Simulation summary

* MgNi2Ga (P4/mmm): HSE06 E_f -0.3 eV per atom
* Rb2TlTaSe4 (I-42m): rev-vdW-DF2 lowest q = 0 optical phonon frequency ν_opt (minus sign if imaginary) 35.11 cm⁻¹